Simulation summary

| Formula | Space group | System | Theory | Result | experiment |
|---|---|---|---|---|---|
| Cs3GdSb2O6 | P-3m1 | at 300 K | r2SCAN meta-GGA | lattice thermal conductivity 2.2 W/(m K); isotopically pure lattice thermal conductivity 2.2 W/(m K); κ_lat (grain size 100 nm) 1.5 W/(m K); lattice thermal diffusivity αL 1.4 mm²/s; volumetric specific heat at constant volume 1.59 MJ/(m³ K); anharmonic phonon linewidth as a percentage of phonon frequency (weighted by heat capacity) 2.4 | - |
| Ca2Nb2O7 (calcium pyroniobate) | P-1 | 600 K | r2SCAN meta-GGA | lattice thermal conductivity 1.7 W/(m K); isotopically pure lattice thermal conductivity 1.7 W/(m K); κ_lat (grain size 100 nm) 1.5 W/(m K); lattice thermal diffusivity αL 0.65 mm²/s; volumetric specific heat at constant volume 2.58 MJ/(m³ K); anharmonic phonon linewidth as a percentage of phonon frequency (weighted by heat capacity) 6.7 | - |
| AgSiBO4 | I-4 | at 300 K | r2SCAN meta-GGA | phonon thermal conductivity along the a axis 8.5 W/(m K); κL,b 8.5 W/(m K); κph ∥ c 6.2 W/(m K) | - |
| BZT (barium zinc tantalate) | - | 300 K | r2SCAN meta-GGA | phonon thermal conductivity along the a axis 5.0 W/(m K); κL,b 5.0 W/(m K); κph ∥ c 4.2 W/(m K) | thermal conductivity 3.9 W/(m K) (complex perovskite, ceramic) |
| black dioptase (copper metasilicate) | R-3 | 600 K | r2SCAN meta-GGA | lattice thermal conductivity 3.5 W/(m K); isotopically pure lattice thermal conductivity 3.5 W/(m K); κ_lat (grain size 100 nm) 2.6 W/(m K); lattice thermal diffusivity αL 1.5 mm²/s; volumetric specific heat at constant volume 2.32 MJ/(m³ K); anharmonic phonon linewidth as a percentage of phonon frequency (weighted by heat capacity) 2.6 | - |
| Al2SbTe4 | P4/nnc | at 600 K | r2SCAN+rVV10 | phonon thermal conductivity along the a axis 0.72 W/(m K); κL,b 0.72 W/(m K); κph ∥ c 1.3 W/(m K) | - |
| ordered Sn0.5Ge0.5O2 | I41md | 300 K | r2SCAN meta-GGA | lattice thermal conductivity 17 W/(m K); isotopically pure lattice thermal conductivity 18 W/(m K); κ_lat (grain size 100 nm) 10 W/(m K); lattice thermal diffusivity αL 6.2 mm²/s; volumetric specific heat at constant volume 2.77 MJ/(m³ K); anharmonic phonon linewidth as a percentage of phonon frequency (weighted by heat capacity) 1.3 | - |
| Zn2P2S7 | C2 | 300 K | r2SCAN meta-GGA | phonon thermal conductivity along the a axis 5.7 W/(m K); κL,b 3.9 W/(m K); κph ∥ c 4.8 W/(m K) | - |